tetragonal CaAu4In2 (No. 139) | DFT (r2SCAN) | DOS within ~0.2 eV of EF: 0.265 states/eV per atom
tetragonal ordered Mg0.25Hg0.75Te (No. 115) | hybrid DFT (HSE06) | calculated direct band gap: 0.649 eV | direction-averaged hole mass mh (harmonic mean): 0.133 m_e